Calculated properties

harmonic transition-state theory on RPBE//rev-vdW-DF2 run on reaction Rh(CH3CH(CH2)CH3)(CO)2* → Rh(CH3C(CH2)CH3)(CO)2* + H* on Al/Rh-terminated RhAl(110) (remark: the barrier may be too low, as DFT didn't follow the whole path) finished: base-10 logarithm of the forward reaction rate constant in s⁻¹ at 200 °C = 10.8, base-10 logarithm of the forward reaction rate constant in s⁻¹ at 300 °C = 11.2, base-10 logarithm of the forward reaction rate constant in s⁻¹ at 400 °C = 11.5, log10 of the reverse reaction rate per site in s⁻¹ at unit coverages and 300 °C = 3.7
HSE06-D3(BJ)//r2SCAN+rVV10 run on H-terminated Ge(111), neutral B atom on Ge's site, 1.25 nm² cell (remark: r2SCAN+rVV10 missed its lab check) finished: segregation energy from the eighth atomic layer to the top atomic layer (negative if favourable) = -0.39 eV, segregation energy from the eighth atomic layer to the second atomic layer (negative if favourable) = -0.12 eV, segregation energy from the eighth atomic layer to the third atomic layer (negative if favourable) = -0.04 eV, segregation energy from the eighth atomic layer to the fourth atomic layer (negative if favourable) = 0.01 eV, segregation energy from the eighth atomic layer to the top atomic layer, with that site's H gone to the gas as ½ H2 (negative if favourable) = 0.49 eV
LAK on r2SCAN geometries run on a-InGaZnO4 (low density, 5.53 g/cc), In atom (bonded to 5 O; 3.54 Å from the defect) at an O vacancy holding one H (charge -1; as H on metal; the missing O was bonded to 1 In and 2 Ga; nearest metals Ga at 1.6 Å, In at 2.1 Å, Ga at 2.5 Å, Zn at 3.4 Å and In at 3.5 Å) (remark: such values missed their lab check, which had only other elements; a learned potential made the glass; metals trap two of the electrons, and in HSE06 such forms are almost never as stable as charge +1; includes a lasting rearrangement of the glass) finished: ¹¹⁵In NQCC (C_Q) = -135 MHz
RPBE run on a 3-atom Ni cluster on Ru(0001), lowest form found, unreacted with the surface (remark: the same calculation in r2SCAN+rVV10 missed its lab check) finished: binding energy per atom relative to isolated adatoms (positive = bound) = 0.20 eV, reaction energy for cluster(N) → cluster(N−1) + isolated adatom, all adsorbed = 0.43 eV, formation energy per atom with respect to bulk metal = 0.33 eV, Eb = (E_slab + n E_atom − E_cluster/slab)/n = 3.80 eV
r2SCAN+rVV10 run on vacancy-compensated Cr-doped HfO2 (monoclinic, P21/c) with 6.25% Cr on cation sites and 1.56% vacancies on O sites, stress-free, one quasi-random Hf30Cr2O63 cell finished: calculated density = 9.834 g/cc, effective frequency of the polar lattice vibrations = 346 1/cm
r2SCAN-D4//ωB97X-D3(BJ) run on gas-phase dissociative electron attachment e⁻ + AlMe2(NEtMe) → AlMe2 + NEtMe⁻ (remark: not checked against measurements) finished: 0 K thermochemical limit for the reaction = 3.24 eV
r2SCAN+rVV10 run on NH2/NH-terminated amorphous Si3N4 (4.3 NH2/nm², 4.3 NH/nm²), reaction N-H* + Ti(NMe2)4 → N-Ti(NMe2)3* + HNMe2 (Ti(NMe2)4 = tetrakis(dimethylamido)titanium) at a full inhibitor layer of acetylacetone (enol) (bound by Hacac + NH2* → C5H7O2* + NH3; 3.4 per nm²), less one molecule per cell,, 1.16 nm² cell (remark: not checked against measurements; a higher saddle may lie on the way; from a constrained structure, not a true saddle; its edge-sharing tetrahedra may be unusually reactive; one patch of a glass that a learned potential made; the slab has a lower form) finished: transition-state energy relative to the separated reactants = 1.96 eV, Ea from the adsorbed state = 2.62 eV, change in transition-state energy on inhibition, inhibited minus uninhibited, most favourable site on each surface = 2.36 eV
RPBE//rev-vdW-DF2 run on the reaction AlHI2* → AlHI* + I* on Al-terminated γ-TiAl(110) finished: forward activation barrier from the adsorbed reactant = 0.23 eV, apparent activation barrier, referenced to the gas-phase reactant = -1.31 eV
r2SCAN ΔSCF on r2SCAN+rVV10 geometries run on F-terminated Si(100)-(2×1) (one F per dimer atom), O atom (in C2H4O2; bonded to C, and to Si of the surface) of reacted acetic acid (inserted into a surface Si-Si bond), coverage 0.85 per nm² (remark: other products may be lower) finished: O 1s core ionization energy (relative to the vacuum level of the surface with no adsorbate, calibrated using one experimental peak) = 538.02 eV
B2GP-PLYP-D3(BJ)//ωB97X-D3(BJ) run on fragmentation of gaseous Ni(CO) into Ni⁻ and CO upon electron attachment (remark: not checked against measurements; the double hybrid and the other functionals disagree) finished: 0 K thermochemical limit for the reaction = 1.81 eV
ωB97M-V//PBE0-D3(BJ) run on gas-phase reaction InMe2(StBu) → InMe2 + StBu (remark: not checked against measurements) finished: reaction enthalpy for bond cleavage at 298 K = 313.6 kJ mol⁻¹, free energy change ΔG for the reaction at 298 K, 1 bar = 260 kJ mol⁻¹, free energy change ΔG for the reaction at 500 K, 1 bar = 222 kJ mol⁻¹, free energy change ΔG for the reaction at 700 K, 1 bar = 183 kJ mol⁻¹
LDA on r2SCAN+rVV10 geometries run on isolated slab with 6 metal-atom layers built from bulk P21/c HfO2 in the (100) orientation, with 1 NH3 taken up on each face per 27 Å² cell (remark: not checked against measurements; sensitive to the arrangement of H) finished: magnitude of the vacuum-level offset between the two faces = 0.00 eV
r2SCAN+rVV10 run on amorphous phase of Si4O5N2, one H2 molecule, at one cell's lowest site, centred 2.89 Å from the nearest atom of the undisturbed glass, closest contact H to O 2.73 Å, at rest (remark: a learned potential made the glass) finished: maximum guest harmonic frequency in the frozen-host approximation = 4340 1/cm, 2nd highest harmonic frequency of the guest (host atoms fixed) = 330 1/cm, 3rd highest guest harmonic frequency in the frozen-host approximation = 300 1/cm, harmonic vibrational frequency of the guest's 4th highest mode with the glass atoms frozen = 260 1/cm, harmonic vibrational frequency of the guest's 5th highest mode with the glass atoms frozen = 180 1/cm, harmonic vibrational frequency of the guest's 6th highest mode with the glass atoms frozen = 120 1/cm
r2SCAN+rVV10 run on single S-for-W substitution in a freestanding 2H-WS2 monolayer strained in plane to εxx = εyy = −2% (remark: not checked against measurements) finished: formation energy when neutral (from α-S and bcc W) = 6.80 eV, zero-charge formation energy in W-rich growth conditions = 8.06 eV, zero-charge formation energy in S-rich growth conditions = 4.30 eV
ωB97X-D3(BJ) run on gaseous BFCl⁻, singlet, anion of: chlorofluoroboron finished: ω_1 (harmonic, 3 modes in ascending order) = 244 1/cm, ω_2 (harmonic, 3 modes in ascending order) = 429 1/cm, ω_3 (harmonic, 3 modes in ascending order) = 1108 1/cm
HSE06 run on wurtzite ZnO, substitutional Fe impurity at the Zn site, charge +1, 5 unpaired electrons finished: minimum principal value of the onsite force-constant tensor Φii of the iron atom = 19.5 eV/Å², middle eigenvalue of the on-site force-constant matrix of Fe = 20.9 eV/Å², largest eigenvalue of the on-site force-constant matrix of Fe = 20.9 eV/Å²
RPBE//rev-vdW-DF2 run on CH3CH2CH3/Al3Sc(111) with mixed Al/Sc termination (remark: the same calculation in rev-vdW-DF2 missed its lab check) finished: Ead (negative = bound) = 0.14 eV, energy of formation from CH4(g) and H2(g) = 1.74 eV
HSE06 run on rutile GeO2 (space group P42/mnm), Mo on Ge's site, in its lowest form at each charge (remark: not checked against measurements) finished: lowest eigenvalue of the elastic dipole tensor in charge state +2, with the Fermi level at the VBM (positive for lattice expansion) = 4.1 eV, median eigenvalue of Pij for q = +2 and EF = Ev (positive = lattice expansion) = 11.0 eV, largest principal value of the elastic dipole tensor in charge state +2 with the Fermi level at the VBM (positive for lattice expansion) = 16.5 eV
r2SCAN+rVV10 run on La/Al co-doped SrTiO3 perovskite (1 La replacing Sr and 1 Al replacing Ti per 4 f.u.), lowest arrangement found, (001) film clamped to the lattice of SrMoO3, space group P1, pseudocubic axes a ≤ b (remark: not checked against measurements; for one orientation of the dopants; the cell is polar, so this may be a frozen ferroelectric's response; omits the quantum motion that keeps real SrTiO3 non-polar; includes local shifts around the defects) finished: polarization estimated from nominal ionic charges = 12.1 μC/cm2
r²SCAN run on ZrSi2 (space group Cmcm), slip by [001] on (010), between atomic planes 1.54 Å apart, axes c < a < b (remark: not checked against measurements) finished: γ_usf with in-plane atomic positions held fixed and relaxation along the plane normal = 2121 mJ/m², normalized displacement at the GSFE curve maximum, with atoms relaxed only normal to the fault plane = 0.48, peak restoring shear stress from the GSFE curve, normal-only relaxation = 25.29 GPa
rev-vdW-DF2//r2SCAN+rVV10 run on H-covered AlN(0001) surface, reaction Mg(C5H5)2(g) + H* → MgC5H5* + C5H6(g) (exchange with a surface group; the molecule's C atom bonds to the surface group's H atom, and the rest of the molecule stays on the surface) at a surface Al atom, H on three top atoms in four, 1.00 nm² cell (remark: not checked against measurements; the product isn't quite the equation's) finished: reverse barrier from the adsorbed products = 2.27 eV
optB88-vdW//r2SCAN+rVV10 run on a-SiO2 with an OH site density of 4.1 sites/nm², inhibitor layer of butanethiol (bound by BuSH + OH* → C4H9S* + H2O), 1.45 nm² cell (remark: r2SCAN+rVV10 missed its lab check on layers' densities and losses; one patch of a glass that a learned potential made; the full layer is unfavourable at 200 °C and 100 Pa; the slab has a lower form; this layer may not form) finished: incremental reaction energy per molecule from 2.8 to 3.4 molecules per nm² = 0.49 eV, incremental reaction energy per molecule from 3.4 to 4.1 molecules per nm² = 0.95 eV
r2SCAN+rVV10 run on GaN(10-10), initially unterminated, after 3.0 N/nm² were exchanged for 3 Cl each, 0.99 nm² cell (remark: a rebuilt layer, which a real surface needn't reach) finished: vacuum level offset between the modified and unmodified surfaces (modified minus unmodified), referenced to the bulk-like region of the slab = 1.01 eV
CCSD(T)//ωB97X-D3(BJ) run on electron-induced heterolytic cleavage HCOOH → HOCO⁺ + H⁻ in the gas phase, parent molecule: formic acid (remark: not checked against measurements) finished: 0 K thermochemical limit for the reaction = 11.53 eV
ωB97M-V//PBE0-D3(BJ) run on gas-phase reaction AlMe2(NEt2) → AlMe2 + NEt2 (remark: not checked against measurements) finished: reaction enthalpy for bond cleavage at 298 K = 399.0 kJ mol⁻¹, free energy change ΔG for the reaction at 298 K, 1 bar = 344 kJ mol⁻¹, free energy change ΔG for the reaction at 500 K, 1 bar = 305 kJ mol⁻¹, free energy change ΔG for the reaction at 700 K, 1 bar = 267 kJ mol⁻¹
ωB97M-V/SMD//B3LYP-D4 run on aqueous cleavage of the Si-O bond of SiF3-OGe(OH)3 (a cluster model of SiGe's oxide) by water (helped by H3PO4), 3 further explicit waters, etchant at 1 mol/L, associative path (remark: this method missed its lab check) finished: free energy of the pre-reaction complex with respect to the isolated reactants at 25 °C = 30.2 kJ mol⁻¹, Gibbs free energy of the first transition state (Si-O bond formation) relative to the separated reactants at 25 °C = 34.4 kJ mol⁻¹, relative Gibbs energy of intermediate 1 (adduct, 25 °C, separated reactants = 0) = 1.2 kJ mol⁻¹, ΔG_TS2 relative to the free reactants (Si-O bond forming, T = 25 °C) = 29.5 kJ mol⁻¹, G(INT2, adduct) − G(separated reactants) at 25 °C = 17.4 kJ mol⁻¹, Gibbs free energy of TS3 (Si-O bond cleavage and H transfer) relative to the separated reactants at 25 °C = 41.3 kJ mol⁻¹
r²SCAN run on amorphous phase of In-Ga-Zn-O with 5:1:6 cation stoichiometry, O atom (neighbours In at 2.09 Å (which has 4 O), In at 2.15 Å (5 O), In at 2.21 Å (5 O), In at 2.44 Å (6 O); 1.77 Å from the defect) at an O vacancy (charge +2; the missing O was bonded to 4 In; nearest metals In at 1.7 Å, In at 2.1 Å, In at 2.3 Å, In at 2.5 Å and Zn at 3.2 Å) (remark: such values missed their lab check; a learned potential made the glass; includes a lasting rearrangement of the glass) finished: ¹⁷O NMR quadrupolar coupling parameter C_Q = -3.01 MHz, quadrupolar asymmetry parameter ηQ = 0.82
ωB97M-V//ωB97X-D3(BJ) run on gaseous Ni(dmamp)2, name: bis(1-dimethylamino-2-methyl-2-propoxo)nickel finished: ΔE_elec(triplet − singlet) = 0.20 eV
LAK on r2SCAN geometries run on amorphous phase of In-Ga-Zn-O with 4:1:1 cation stoichiometry, Zn atom (bonded to 5 O at 2.01 to 2.18 Å), defect-free, quenched sample 2 (remark: such values missed their lab check; a learned potential made the glass) finished: ⁶⁷Zn quadrupole coupling C_Q (eQV_zz/h) = 27.3 MHz
rev-vdW-DF2 run on Ru(CH3C(O)CC(CH3)O)* on Al-terminated RuAl(100) finished: Ru–C bond length in the adsorbate = 2.16 Å
r2SCAN-D4//ωB97X-D3(BJ) run on gas-phase dissociative ionization e⁻ + TiCpCl3 → TiCpCl2⁺ + Cl + 2 e⁻ (remark: not checked against measurements) finished: 0 K thermochemical limit for the reaction = 11.40 eV
TASK on r2SCAN geometries run on phosphorus-doped germanium (Fd-3m) with a substitutional dopant concentration of 2.0×10²⁰ cm⁻³ (0.463 at.%), periodic array of neutral dopants, at the undoped r2SCAN lattice, no spin-orbit coupling, conduction band edge taken at L (remark: not checked against measurements) finished: Γ-valley energy relative to the conduction band minimum in the undoped host = -0.077 eV, doping-induced shift of the Γ valley relative to the conduction band edge = -0.028 eV, energy of the conduction-band valley 0.81 of the way from the zone centre to X in the undoped crystal, measured from the conduction-band edge = 0.439 eV, Δ-valley shift with respect to the CB edge due to doping (valley at 0.81 of Γ→X) = -0.005 eV